Simulation summary

formula	symmetry	system	method	remark	result
Fe2CaSi2	Fmmm, orthorhombic	-	DFT (r2SCAN)	doubtful	bulk modulus B 101 GPa
ordered Fe5Co6Al0.5In0.5	C2/m, monoclinic	-	DFT (r2SCAN)	-	net magnetic moment μ 2.07 μ_B/atom
Ni5Pt3	Cmmm, orthorhombic	Co incorporated on the Pt sublattice (CoPt) (next to 8 Ni and 4 Pt), 1 out of 12	DFT (r2SCAN)	-	energy of substitution 0.02 eV
PtRh4Ru5	Pm, monoclinic	neutral interstitial O atom (O_i), vs. pure elements, 40 atoms/cell	hybrid DFT (HSE06)	doubtful: it includes the strain energy of another functional's geometry	formation enthalpy 1.58 eV
MoSc2Si2	P4/mbm, tetragonal	(100)-oriented surface, 6.7 Å thick	r2SCAN+SOC	-	work function Φ 3.69 eV
GaAg2Ca	R-3m, rhombohedral	(10-10)-oriented surface, 3.9 Å thick	DFT (r2SCAN)	-	DOS within ~0.2 eV of E_F 0.444 states/eV per atom
Sr5Se4Te	I4/m	(100) surface, 19.9 Å film	hybrid DFT (HSE06)	-	nearest-neighbor distance averaged over all atoms 3.077 angstrom; extent of the slab's atomic coordinates along the surface normal 19.03 angstrom; shortest nearest-neighbor distance 2.961 angstrom
GaIrSc	P-62m, hexagonal	(10-10)-oriented surface, 18.2 Å thick	hybrid DFT (HSE06)	-	DOS within ~0.2 eV of E_F 0.476 states/eV per atom
CuAgHf2	P4mm, tetragonal	Zn incorporated on the Ag sublattice (ZnAg), 1 out of 8	r2SCAN+rVV10	-	DOS within ~0.4 eV of E_F 0.476 states/eV per atom
InPd2Th2	P4/mbm, tetragonal	(100)-oriented surface, 15.6 Å thick	BEEF-vdW	-	calculated band gap 0.00 eV
ordered In0.4Ga0.2Al0.4As	I-4m2, tetragonal	-	HISS	-	calculated widest band gap in the vicinity of the Fermi level 1.653 eV; calculated energy of the lowest unoccupied state relative to the highest occupied state 1.653 eV
ZrY2As3	I4/mmm, tetragonal	(110)-oriented surface, 11.3 Å thick	DFT (PBEsol)	-	work function Φ 3.67 eV